{"formula": "NbNi2", "sg": "Fd-3m, No. 227", "xc": "optB86b-vdW", "DOS near EF (about ±0.2 eV) [states/eV per atom]": 1.737}
{"formula": "Ti3NbCu2", "sg": "P4/mmm", "case": "on the lattice of Ti3NbPd2", "xc": "BEEF-vdW", "net spin moment [μB per atom]": 0.2}
{"formula": "LaHfCu2", "sg": "P4/mmm, No. 123", "case": "at the lattice parameters of LaHfRh2", "xc": "r2SCAN", "average nearest-neighbour interatomic distance [Å]": 2.847, "average nearest-neighbor distance at the 13-coordinate Cu site [Å]": 3.060}
{"formula": "CdB2SiO6", "sg": "R-3, No. 148", "xc": "PBEsol", "elastic stiffness c13 [GPa]": 99.35, "elastic stiffness c33 [GPa]": 190.3, "elastic stiffness c44 [GPa]": 48.04, "polycrystalline Poisson's ratio ν (Hill average)": 0.297, "speed of sound (longitudinal, polycrystalline) [km/s]": 7.701, "transverse wave speed cT in a polycrystalline solid [km/s]": 4.137}
{"formula": "TiPd2", "sg": "I4/mmm, No. 139", "case": "[001] axis strained uniaxially by -3%", "xc": "PET-MAD-S 1.6 (machine-learned potential)", "E(ε) − E(0) [meV/atom]": 6.920, "axial stress under uniaxial loading (tensile positive) [GPa]": -5.027}
{"formula": "NbNi", "sg": "P4/mmm", "xc": "HISS", "elastic stiffness c44 [GPa]": 109.1}
{"formula": "CsLiZnS2", "sg": "I-4m2, No. 119", "xc": "PBEsol on HSE06 bands + SOC", "directionally averaged electron mobility at 300 K [cm² V⁻¹ s⁻¹]": 98.79, "300 K electron mobility parallel to the basal plane [cm² V⁻¹ s⁻¹]": 109.1, "electron mobility parallel to c at 300 K [cm² V⁻¹ s⁻¹]": 78.12}
{"formula": "MgZr2Rh", "sg": "P4mm, No. 99", "case": "under 1.5 GPa", "xc": "optB88-vdW", "DOS near EF (about ±0.2 eV) [states/eV per atom]": 0.508, "average band velocity magnitude at EF [10⁵ m/s]": 3.986}
{"formula": "NbPt2Al", "sg": "P4/mmm, No. 123", "xc": "WC", "DOS near EF (about ±0.2 eV) [states/eV per atom]": 0.642, "average band velocity magnitude at EF [10⁵ m/s]": 4.172}
{"formula": "BaTiMnAs2O", "sg": "Pmmm, No. 47", "xc": "WC", "net spin moment [μB per atom]": 0.5}
{"formula": "Ti2NiPtGe2", "sg": "P-4m2", "xc": "LC-ωPBE", "remark": "doubtful: it includes the strain energy of another functional's geometry", "formation energy referenced to the F-43m phases of TiPtGe and TiNiGe [meV/atom]": 31.87}
{"formula": "Ga2Al2N3As", "sg": "Cm, No. 8", "xc": "HSE06", "E_form [eV/atom]": -0.5}